First-principles data

Task: estimate the r2SCAN result for Mg2Zn2STe3 (Pmm2).
Answer: density 4.350 g/cm³, mean distance to the nearest neighbour 2.550 Å, lattice constant a 4.287 Å, lattice constant b 8.690 Å, lattice constant c 6.089 Å and mean distance from Mg to its 4 nearest neighbours 2.695 Å

Q: What does PBEsol give for Mg2LuAs2 (P-3m1)?
A: The density is 5.845 g/cm³, the mean distance to the nearest neighbour is 2.669 Å, the lattice constant a is 4.290 Å, the lattice constant c is 6.656 Å and the mean distance from the Lu site to its 6 nearest neighbours is 2.930 Å.

Task: estimate the r2SCAN result for MgHgZnSe3 (Pmm2).
Answer: density 5.600 g/cm³, mean distance to the nearest neighbour 2.537 Å, lattice constant a 4.176 Å, lattice constant b 4.183 Å, lattice constant c 17.90 Å and mean distance from the Se site to its 4 nearest neighbours 2.570 Å

Task: estimate the r²SCAN+rVV10 result for Sn2Se3 (R-3m).
Answer: density 6.055 g/cm³, mean distance to the nearest neighbour 2.777 Å, lattice constant a 3.980 Å, lattice constant c 28.45 Å and mean distance from the Se site to its first shell of neighbours 2.835 Å

Q: What does r2SCAN give for TaAu (P4/nmm)?
A: The density is 17.91 g/cm³, the mean distance to the nearest neighbour is 2.826 Å, the lattice constant a is 3.415 Å, the lattice constant c is 6.009 Å and the mean distance from the Ta site to its 14 nearest neighbours is 3.034 Å.

Task: estimate the r2SCAN result for LaZnIn2 (P4/mmm).
Answer: density 7.124 g/cm³, mean distance to the nearest neighbour 3.278 Å, lattice constant a 4.636 Å, lattice constant c 4.705 Å and mean distance from the La site to its 12 nearest neighbours 3.295 Å

Task: estimate the PBEsol result for Ba2CaSb2 (P-3m1).
Answer: density 4.694 g/cm³, mean distance to the nearest neighbour 3.378 Å, lattice constant a 5.618 Å, lattice constant c 7.224 Å and mean distance from the Ca site to its 12 nearest neighbours 3.723 Å

Q: What does r²SCAN+D3(BJ) give for ordered InSe0.25S0.75 (Pm)?
A: The density is 4.818 g/cm³, the mean distance to the nearest neighbour is 2.539 Å, the lattice constant a is 6.778 Å, the lattice constant b is 3.916 Å, the lattice constant c is 8.541 Å and the β of the conventional cell is 105.3 °.

Q: What does PBEsol give for K2NaLiTe2 (P-4m2)?
A: The density is 3.154 g/cm³, the mean distance to the nearest neighbour is 3.168 Å, the lattice constant a is 4.900 Å, the lattice constant c is 7.967 Å and the mean distance from the K site to its 9 nearest neighbours is 3.626 Å.

Q: What does r2SCAN give for SrIr5 (P6/mmm)?
A: The density is 16.31 g/cm³, the mean distance to the nearest neighbour is 2.714 Å, the lattice constant a is 5.381 Å, the lattice constant c is 4.258 Å and the mean distance from the Ir site to its first shell of neighbours is 2.654 Å.

Q: What does HSE06 give for MgSc2HfO6 (R3)?
A: The density is 5.580 g/cm³, the mean distance to the nearest neighbour is 2.048 Å, the lattice constant a is 5.309 Å, the lattice constant c is 14.22 Å and the mean distance from Sc to its 6 nearest neighbours is 2.126 Å.

Task: estimate the r²SCAN+D3(BJ) result for CoRhO4 (P2/m).
Answer: density 5.874 g/cm³, mean distance to the nearest neighbour 1.888 Å, mean distance from Co to its 6 nearest neighbours 1.873 Å and mean distance from Rh to its 6 nearest neighbours 1.976 Å

Task: estimate the r2SCAN result for Au2InGaO4 (Pmma).
Answer: density 9.992 g/cm³, mean distance to the nearest neighbour 2.039 Å, lattice constant a 12.32 Å, lattice constant b 3.154 Å, lattice constant c 5.495 Å and mean distance from the Au site to its 2 nearest neighbours 2.068 Å

Q: What does r2SCAN give for PbSi3Ge8 (P1)?
A: The density is 5.192 g/cm³, the mean distance to the nearest neighbour is 2.430 Å, the lattice constant a is 6.989 Å, the lattice constant b is 6.990 Å, the lattice constant c is 6.991 Å and the mean distance from Pb to its 4 nearest neighbours is 2.660 Å.

Task: estimate the r2SCAN result for InAl3N3P (Pm).
Answer: density 4.088 g/cm³, mean distance to the nearest neighbour 1.971 Å, lattice constant a 5.356 Å, lattice constant b 3.364 Å, lattice constant c 6.059 Å and β of the conventional cell 90.45 °

Q: What does r2SCAN give for WRhPt (Imm2)?
A: The density is 18.10 g/cm³, the mean distance to the nearest neighbour is 2.717 Å, the lattice constant a is 2.745 Å, the lattice constant b is 3.874 Å, the lattice constant c is 8.314 Å and the mean distance from the W site to its 12 nearest neighbours is 2.748 Å.

Q: What does r2SCAN give for Pd4CuAuSn4 (C2/m)?
A: The density is 10.08 g/cm³, the mean distance to the nearest neighbour is 2.700 Å, the lattice constant a is 13.43 Å, the lattice constant b is 4.456 Å, the lattice constant c is 7.846 Å and the β of the conventional cell is 125.4 °.

Q: What does r2SCAN give for Ni3Pb (Pm-3m)?
A: The density is 11.94 g/cm³, the mean distance to the nearest neighbour is 2.661 Å, the lattice constant a is 3.764 Å and the mean distance from the Ni site to its 12 nearest neighbours is 2.661 Å.

Task: estimate the r2SCAN result for Al2BiPTe4 (P2/m).
Answer: density 6.222 g/cm³, mean distance to the nearest neighbour 2.866 Å, lattice constant a 7.251 Å, lattice constant b 4.132 Å, lattice constant c 7.715 Å and β of the conventional cell 111.8 °

Q: What does r2SCAN give for PdCuSn2 (Fm-3m)?
A: The density is 9.066 g/cm³, the mean distance to the nearest neighbour is 2.894 Å, the lattice constant a is 6.683 Å and the mean distance from the Sn site to its 8 nearest neighbours is 2.894 Å.

Task: estimate the r²SCAN+D3(BJ) result for MgVI3Br (C2/m).
Answer: density 4.655 g/cm³, mean distance to the nearest neighbour 2.780 Å, lattice constant a 13.57 Å, lattice constant b 8.077 Å, lattice constant c 9.633 Å and β of the conventional cell 133.6 °

Task: estimate the HSE06 result for Sr2Al2O5 (C2/m).
Answer: density 4.479 g/cm³, mean distance to the nearest neighbour 1.940 Å, lattice constant a 10.40 Å, lattice constant b 3.801 Å, lattice constant c 5.978 Å and β of the conventional cell 104.2 °

Task: estimate the PBEsol result for LiCaBN2 (I-4m2).
Answer: density 1.790 g/cm³, mean distance to the nearest neighbour 1.724 Å, lattice constant a 4.229 Å, lattice constant c 8.905 Å and mean distance from the Li site to its 4 nearest neighbours 2.290 Å

Task: estimate the PBEsol result for Na2SnGeI6 (R3).
Answer: density 4.461 g/cm³, mean distance to the nearest neighbour 3.027 Å, lattice constant a 7.810 Å, lattice constant c 21.11 Å and mean distance from the I site to its 4 nearest neighbours 3.127 Å